When Hf2V3Cr in R-3m, rhombohedral is calculated with MACE-MPA-0 (machine-learned potential) (remark: doubtful: it relaxed to a cell whose proportions differ from the given one's by over 8%), the volume per atom is 15.9 Å^3/atom.
When Li7TaO6 in R3 (+2.4% biaxial strain in the (0001) plane) is calculated with PET-OMat-S+D3(BJ) (machine-learned potential), the energy difference ΔE with respect to the unstrained lattice is 5.772 meV per atom and the average in-plane stress (tensile positive) is 4.134 GPa.